First-principles data

(010) monoclinic ZrLa₂CaO₆ surface (space group P2₁/c), 12.0 Å slab by GGA-PBEsol -> ionization energy 5.36 eV